Computed values

Calculations on an O atom (bonded to 1 Ga and 3 Zn at 1.86 to 2.09 Å) in amorphous GaZnO_x (Ga/Zn = 1/5) (defect-free, quenched sample 6) with DFT (r2SCAN) (remark: such values missed their lab check; a learned potential made the glass; the sign means little, as η is near 1) yield a ¹⁷O NMR quadrupolar coupling parameter C_Q of -1.95 MHz and an EFG asymmetry parameter η of 0.93.

Calculations on bulk diffusion of Ga in Ru with DFT (r2SCAN) (remark: this method missed its lab check) yield a vacancy-mediated migration barrier of substitutional Ga on Ru sites, as an Ga–vacancy pair of 2.16 eV.

Calculations on Cd in solid solution in hexagonal Ti (titanium) in P6_3/mmc with PBEsol on r2SCAN geometries (remark: the same calculation in r2SCAN missed its lab check on differences between solutes; this route is in doubt) yield an equilibrium Ea for diffusion via vacancies, from the ground-state site of 2.65 eV.

Calculations on the recoil ejection of Hf from the surface of originally bare monoclinic HfO2(-111) on which O has been replaced by 2 Cl at 0.8 per nm² (kick along the outward normal to the Hf atom, which has 5 Hf-O and 2 Hf-Cl bonds to the surface and lies 1.77 Å below the highest atom, 1.31 nm² cell at 0 K) with DFT (r2SCAN) (remark: on a coarse k-mesh that may miss the band edges) yield a calculated bandgap (Eg) of the slab model before recoil momentum is imparted of 4.55 eV.

With DFT (r2SCAN), we obtain for a pair made of a vacancy on the In sublattice and a substitutional N impurity at the O site in bixbyite indium sesquioxide in Ia-3 (on the In site with 6 O neighbours at a mean 2.19 Å, net spin 1 μB at charge +1 and 2 μB at charge 0, in a metastable form at charge +1) (remark: one charge is never the lowest (negative U); from an extrapolated curve; such barriers missed their lab check, and real ones can be far lower) a height of the crossing point above the initial-state minimum in the configuration coordinate diagram, electron capture at q = +1 of 0.11 eV and a Marcus barrier for conduction-band electron capture by the +1 charge state of 0.07 eV.

With DFT (r2SCAN), we obtain for an O atom (bonded to 1 Ga and 2 Zn; 2.94 Å from the defect) at an O vacancy holding one H (charge +1; as H on metal; the missing O was bonded to 2 Ga and 1 Zn; nearest metals Ga at 1.6 Å, Zn at 1.9 Å, Ga at 2.1 Å, Zn at 3.4 Å and Zn at 3.7 Å) in amorphous Ga-Zn oxide (Ga:Zn = 2:1) (remark: not checked against measurements; a learned potential made the glass; without the cell's charged background, about 0.2 eV higher per unit of positive charge; with the core hole its sign may differ) an initial-state contribution to the O 1s binding energy shift from the average over O atoms in the defect-free film of -0.51 eV and an initial-state oxygen 1s core-electron binding energy minus that of the same atom without the defect of -0.12 eV.

With DFT (r2SCAN), we obtain for substitutional N on an O site near the amorphous HfO2/amorphous InGa3Zn2O8 interface (0.6 Å into the amorphous InGa3Zn2O8 from interface 1, at a site bonded to 1 Ga + 1 Hf + 1 Zn) (remark: one site in one model; includes a wider rearrangement of the stack; not converged with the cell's size; an unsure charge correction; the same calculation in HSE06 missed its lab check) a Hubbard U of the defect level, U_eff, with q = +4 as the middle charge state of 0.27 eV.

With PBE0-D3(BJ) on r2SCAN+rVV10 geometries, we obtain for one NH3 molecule in amorphous TiSi2O6 (at one cell's bottleneck, in a ring of 3 Ti, 6 Si and 9 O atoms, centred 2.25 Å from the nearest atom of the undisturbed glass, closest contact H to O 1.79 Å) (remark: not checked against measurements; a learned potential made the glass; bonds of the glass change; counted from a lower form of the glass; a lower path may be missing) a permeation barrier (highest point on the lowest-barrier path through the glass, relative to the free gas) of 0.35 eV and an activation energy for diffusion, from the most stable site to the top of the easiest path through the glass of 1.69 eV.

With DFT (r2SCAN), we obtain for a Zn atom (bonded to 4 O at 1.86 to 2.48 Å) in amorphous In-Zn oxide (In:Zn = 1:3) (defect-free, quenched sample 7) (remark: such values missed their lab check; a learned potential made the glass) an electric quadrupole interaction constant C_Q(⁶⁷Zn) of 39.2 MHz and an EFG asymmetry parameter η of 0.71.

With r2SCAN+rVV10 with HSE06 band edges, we obtain for a substitutional Bi impurity at the Se site in orthorhombic germanium monoselenide (remark: this method missed its lab check on levels) a ZPL of the conduction-band-to-defect transition (initial charge state 0) of 1.10 eV, a reorganization energy for electron capture by the q = 0 defect of 0.19 eV, an average phonon energy for electron capture in charge state 0 of 14 meV, a S (Huang–Rhys, lower bound) for e⁻ capture at q = 0 of 13.2, a classical barrier for nonradiative electron capture in the 0 charge state of 1.13 eV and an emission FWHM at 300 K for electron capture in charge state 0 of 0.23 eV.

Calculations on an O atom (bonded to C, and to 2 Mo of the surface; one of 2 alike) of intact adsorbed dicobalt hexacarbonyl tert-butylacetylene on clean (110) surface of molybdenum (coverage 0.65 per nm²) with r2SCAN ΔSCF on r2SCAN+rVV10 geometries (remark: its lab check passed, but had no case like this; partly dissociated, with a bond stretched by over 18%) yield an EB(O 1s) (EF = 0, calibrated to one experimental line) of 531.26 eV.

With r2SCAN molecular dynamics, we obtain for the recoil ejection of SiF from the surface of initially bare Si(100), with buckled dimers (p(2×2)), then modified (added HF: 1.7 per nm²) (kick along the outward normal to the group SiF as a whole, which has 3 Si-Si bonds to the surface and whose Si lies 1.50 Å below the highest atom, 1.18 nm² cell at 0 K, one trajectory after a recoil of 8.453 eV) a maximum slab-atom displacement d_max as the SiF clears the surface of 1.35 Å.